Crystal & Space group & System & Method & Remark & Result \\
\hline
SrO2 & Pnma & F on O's site, site 4c at 0.37 0.25 0.57 & r²SCAN with HSE06 band edges & further charges may be stable & emission linewidth at room temperature for electron capture by the 0 charge state 0.86 eV \\
Ba1 Ga4 O7 & No. 31 & Ga self-interstitial (Ga$_{\mathrm{i}}$) & r²SCAN with HSE06 band edges & further charges may be stable & emission linewidth at room temperature for electron capture by the +3 charge state 0.71 eV \\
BiVO4 & Pbcn & N on O's site, site 8d at 0.15 0.31 0.04 & r²SCAN with HSE06 band edges & - & emission linewidth at room temperature for electron capture by the 0 charge state 0.68 eV \\
Pr$_{2}$(HPO$_{3}$)$_{3}$·H$_{2}$O & No. 14 & Ca incorporated on the Pr sublattice (Ca$_{\mathrm{Pr}}$), crystallographic site 4e, x/a = 0.09, y/b = 0.21, z/c = 0.46 & r²SCAN with HSE06 band edges & further charges may be stable & emission linewidth at room temperature for electron capture by the 0 charge state 0.76 eV \\
Cd1 Cs1 Er1 Te3 & No. 63 & missing Te atom (V$_{\mathrm{Te}}$), Wyckoff position 8f (0, 0.38, 0.54) & r²SCAN+rVV10 with HSE06 band edges & further charges may be stable & emission linewidth at room temperature for electron capture by the +1 charge state 0.45 eV \\
As1 Ru1 V1 & No. 216 & C incorporated on the As sublattice (C$_{\mathrm{As}}$) & r²SCAN with HSE06 band edges & further charges may be stable & emission linewidth at room temperature for electron capture by the 0 charge state 0.31 eV \\
Ga1 La3 O6 & No. 36 & Cl incorporated on the O sublattice (Cl$_{\mathrm{O}}$), on the 4a site, fractional coordinates 0, 0.45, 0.7 & r²SCAN with HSE06 band edges & - & PL band width W(300 K) for hole capture by the -1 state 0.75 eV \\
B-Ta2O5 & C2/c & Cr on Ta's site & HSE06 & - & emission linewidth at room temperature for electron capture by the -1 charge state 0.79 eV \\
YOF & P21/c & Hf on Y's site & r²SCAN with HSE06 band edges & - & PL band width W(300 K) for hole capture by the 0 state 0.77 eV \\
ordered Ga$_{0.2}$Al$_{0.8}$Sb & No. 44 & missing Sb atom (V$_{\mathrm{Sb}}$), Wyckoff 2b, (x, y, z) = (0, 0.5, 0.75) & r²SCAN+rVV10 with HSE06 band edges & further charges may be stable & emission linewidth at room temperature for electron capture by the -2 charge state 0.19 eV \\
H6 Hf1 K2 & No. 189 & Ba incorporated on the K sublattice (Ba$_{\mathrm{K}}$) & r²SCAN with HSE06 band edges & further charges may be stable & PL band width W(300 K) for hole capture by the 0 state 0.41 eV \\
monoclinic LaBO$_{3}$ & - & Zr incorporated on the La sublattice (Zr$_{\mathrm{La}}$) & r²SCAN with HSE06 band edges & further charges may be stable & PL band width W(300 K) for hole capture by the 0 state 0.74 eV \\
tungstenite (WS$_{2}$) & No. 194 & Ru interstitial (Ru$_{\mathrm{i}}$) & HSE06 & - & emission linewidth at room temperature for electron capture by the +1 charge state 0.21 eV \\
SrCuScSe2S & Cmcm & interstitial H & r²SCAN with HSE06 band edges & - & PL band width W(300 K) for hole capture by the -1 state 0.46 eV \\
cristobalite-type BPO$_{4}$ & - & H interstitial (H$_{\mathrm{i}}$) & r²SCAN with HSE06 band edges & - & PL band width W(300 K) for hole capture by the -1 state 1.11 eV \\
ternary skutterudite Ge3Ir2S3 & R-3 & Ir vacancy, site 18f at 0.0 0.5 0.75 & r²SCAN with HSE06 band edges & further charges may be stable & PL band width W(300 K) for hole capture by the -2 state 0.25 eV \\
double perovskite Ba$_{2}$InTaO$_{6}$ & - & missing Ta atom (V$_{\mathrm{Ta}}$) & r²SCAN with HSE06 band edges & further charges may be stable & emission linewidth at room temperature for electron capture by the -1 charge state 0.95 eV \\
CsAs2Se3 & Pnma & Cl on Se's site, site 4c at 0.09 0.25 0.59 & r²SCAN+rVV10 with HSE06 band edges & - & PL band width W(300 K) for hole capture by the 0 state 0.38 eV \\
Mg1 O6 Ta2 & No. 60 & Ce incorporated on the Mg sublattice (Ce$_{\mathrm{Mg}}$) & r²SCAN with HSE06 band edges & - & PL band width W(300 K) for hole capture by the +1 state 0.71 eV \\
MgHgZn2Se4 & I-42m & Mn on Mg's site & r²SCAN+rVV10 with HSE06 band edges & Its formation energy is below zero at every Fermi level, so either the crystal takes up this defect in bulk, or a competing phase that would limit it isn't listed & emission linewidth at room temperature for electron capture by the +1 charge state 0.25 eV \\
zinc-blende Ge$_{0.5}$Si$_{0.5}$ & No. 216 & Pt incorporated on the Ge sublattice (Pt$_{\mathrm{Ge}}$) & r²SCAN with HSE06 band edges & - & PL band width W(300 K) for hole capture by the -1 state 0.20 eV \\
kesterite-type copper zinc germanium sulfide & - & Ge_Zn & r²SCAN with HSE06 band edges & further charges may be stable & emission linewidth at room temperature for electron capture by the +1 charge state 0.32 eV \\
Mg2GeO4 & Imma & Al on Ge's site & r²SCAN with HSE06 band edges & further charges may be stable & emission linewidth at room temperature for electron capture by the 0 charge state 0.74 eV \\
fergusonite LaNbO$_{4}$ & - & La self-interstitial (La$_{\mathrm{i}}$) & r²SCAN with HSE06 band edges & - & PL band width W(300 K) for hole capture by the +2 state 0.67 eV \\